Calculated properties

[r2SCAN] AuNiSb [F-43m], Hg substituting for Au, 1 in 8 (remark: doubtful): substitution energy = 0.3 eV
[r2SCAN+D3(BJ)-ATM+SOC] (11-20) RhTeS2 surface [R-3m], slab thickness = 7.1 Å: work function = 5.1 eV
[PBEsol] (010) TaVWSi6 surface [Fmm2], slab thickness = 15.8 Å: density of states within about 0.2 eV of the Fermi level = 0.472 states/eV per atom
[r2SCAN+rVV10] Ti4InN2S [P-6m2]: density of states within about 0.4 eV of the Fermi level = 0.479 states/eV per atom
[PBEsol] Ag3PO4 [R3c], V_Ag×, supercell size: 32 atoms, reference: pure elements: defect formation energy = 0.3 eV
[v2-sregTM] VCo2Si3 [R3m], Mn substituting for Co (next to 5 Si and 3 V), 1 in 8: density of states within about 0.4 eV of the Fermi level = 0.623 states/eV per atom
[PBEsol] Co2Pd5Ni4 [P2/m], Al_Co, 1 out of 6: lattice constant a = 6.599 Å, lattice constant b = 2.606 Å, lattice constant c = 8.156 Å, mean distance from the doped site to its 11 nearest neighbours = 2.484 Å, change in volume per atom = 0.467 %
[PET-OMat-S (machine-learned potential)] CuTi2Si2 [C2/m]: elastic Debye temperature = 559.6 K